Computed values

compound  symmetry  method  remark  result
AgRh2La2  Immm, No. 71  r2SCAN  -  plasma frequency 3.66 eV; rms Fermi velocity 4.33 ×10⁵ m/s; resistivity times mean free path 17.1 ×10⁻¹⁶ Ω m²; lowest plasma frequency 3.32 eV; highest plasma frequency 3.87 eV; resistivity times mean free path along best axis 15.1 ×10⁻¹⁶ Ω m²
Cs3Sc2US6  C2/m  r2SCAN+rVV10  -  field gradient Vzz (Sc) 0.48 ×10²¹ V/m²; field gradient's asymmetry (Sc) 0.15; quadrupole coupling size (Sc) 2.53 MHz; highest NQR line (Sc) 0.541 MHz
AgK2Br4  P4/mmm, No. 123  r2SCAN+rVV10 shifted to the HSE06 gap  -  refractive index at long wavelengths 2.57; electronic permittivity 6.62; refractive index at 589 nm 1.88; birefringence at long wavelengths 1.240; birefringence at 589 nm 0.312; onset of direct absorption at 1 per μm 1.24 eV
Zn2TlCs3Br8  P-3m1, No. 164  HSE06  -  calculated least direct gap 4.58 eV; calculated band gap with spin-orbit coupling 3.86 eV; calculated least direct gap with spin-orbit coupling 4.33 eV
ZnRh3La2Ge4  P-4m2, No. 115  r2SCAN  -  volume 18.9 Å³ per atom
BeMgO2  Pna2_1, No. 33  r2SCAN  -  quadrupole coupling size (Be) 0.117 MHz; highest NQR line (Be) 0.061 MHz
Ag2MgCa3  P4/mmm, No. 123  r2SCAN  -  absorption of a small sphere in water (400 to 700 nm) 43 μm²/μm³; absorption of a small sphere in water (700 to 1350 nm) 6.7 μm²/μm³
FeICl5  C2/c, No. 15  HSE06  -  calculated band gap 0.88 eV
PtRuMoV  Pmmm, No. 47  r2SCAN  -  volume 14.3 Å³ per atom
MnCrP2  Pmc2_1, No. 26  r2SCAN  -  nearest neighbours (Mn–P) 2.36 Å; nearest neighbours (Cr–P) 2.39 Å
AlNi2La5  I4/mcm, No. 140  r2SCAN  -  volume 27.5 Å³ per atom
ZnIr2Ti  P4/mmm, No. 123  r2SCAN  -  nearest neighbours (Ti–Ir) 2.64 Å; nearest neighbours (Ir–Zn) 2.65 Å
LaGdP2O8  I-4m2, No. 119  r2SCAN  -  magnetic moment 0.58 μB per atom
MoB2O6  C2, No. 5  r2SCAN  -  mean Bader basin volume (Mo) 10.4 Å³; mean Bader basin volume (B) 1.2 Å³; mean Bader basin volume (O) 14.1 Å³
Tl2TeO2F4  C2/m, No. 12  r2SCAN+rVV10  -  quadrupole coupling size (O) 10.5 MHz; highest NQR line (O) 3.14 MHz; field gradient Vzz (F) 14.6 ×10²¹ V/m²; field gradient's asymmetry (F) 0.21
Zr4InS8  F-43m, No. 216  r2SCAN  -  elastic constant (C11) 78.1 GPa; elastic constant (C12) 36.4 GPa; elastic constant (C44) 24.5 GPa
Al4GaCo5  P4/mmm, No. 123  r2SCAN  -  elastic constant (C11) 299 GPa; elastic constant (C12) 112 GPa; elastic constant (C13) 108 GPa; elastic constant (C33) 336 GPa; elastic constant (C44) 152 GPa; elastic constant (C66) 153 GPa
C32H28Br2N8O2  P-1, No. 2  HSE06  -  calculated least direct gap 3.56 eV; calculated band gap with spin-orbit coupling 3.55 eV
BaSrAs  P21/m  r2SCAN+rVV10  -  log moment slope with log volume -0.31; hydrostatic bulk modulus 13.7 GPa
RuYCaSrO6  Pc, No. 7  HSE06  -  calculated band gap 2.81 eV
MoFeGaC  P-3m1  r2SCAN  -  formation energy 0.02 eV per atom
SrCuZnP2O8  P-1, No. 2  r2SCAN  -  formation energy -2.33 eV per atom
Pa2Br5  P2_1/m, No. 11  HSE06  -  calculated least direct gap 1.21 eV
Ga2Cu2PtNi2  C2/m, No. 12  r2SCAN  -  states at Fermi level with spin-orbit coupling 0.47 per eV per atom
AcMgIO6  P312  HSE06  -  calculated least direct gap 4.69 eV; calculated band gap with spin-orbit coupling 4.49 eV; calculated least direct gap with spin-orbit coupling 4.61 eV
Ca10CO27P6  P1, No. 1  r2SCAN shifted to the HSE06 gap  -  onset of direct absorption at 1 per μm 7.52 eV; calculated onset above band gap 0.46 eV; onset of direct absorption at 10 per μm 8.43 eV; direct absorption at 589 nm 0.00 per μm; efficiency of an ideal solar cell 0.5 μm thick by direct absorption 0.0 %
Ru7Y4Ge6  Im-3m, No. 229  r2SCAN  -  electrons per atom (filled shells, Ge 4p) 2.8; band centre from the Fermi level (filled shells, Ge 4p) -2.96 eV
AlMg15  P-6m2, No. 187  r2SCAN  metallic, and in good metals electrons carry most of the heat  bulk over shear modulus 1.79; longitudinal sound speed 6.28 km/s; transverse sound speed 3.55 km/s; mean sound speed 3.95 km/s; Debye temperature 419 K; minimum lattice thermal conductivity 0.95 W/(m K)
Cs2NpBr2Cl4  I4/mmm  r2SCAN+rVV10  -  effective density of valence states at 300 K 5.8e+20 per cm³; distance to the next valence band of its spin 0.00 eV; distance to the valence top of the other spin 0.84 eV
VN3H9F3  P2_1/c, No. 14  HSE06  -  calculated least direct gap 3.58 eV
ScCo2SbO6  R3, No. 146  r2SCAN+U  -  log moment slope with log volume 0.08; hydrostatic bulk modulus 188 GPa
PuBaBr6  R-3, No. 148  r2SCAN+rVV10  -  volume 36.9 Å³ per atom